{"compound": "surface step HCOOH* + F* → HCOO* + HF* on the (111) face of molybdenum", "method": "RPBE//rev-vdW-DF2", "ΔE‡ from the separately adsorbed reactants [eV]": 0.69}
{"compound": "surface step CH2C(CH2)CH2O* + O* → CH2C(CH2)CHO* + OH* on the (0001) face of ruthenium", "method": "optB88-vdW//rev-vdW-DF2", "remark": "the same calculation in rev-vdW-DF2 missed its lab check", "ΔE‡ from the separately adsorbed reactants [eV]": 1.52}
{"compound": "reaction Rh(acac)3* + H* → Rh(acac)2* + Hacac* on Rh(211)", "system": "Hacac: acetylacetone (enol), acac: acetylacetonate", "method": "RPBE//rev-vdW-DF2", "remark": "the saddle is only one stage's, and another may be higher; DFT didn't follow the whole path", "ΔE‡ from the separately adsorbed reactants [eV]": 2.12}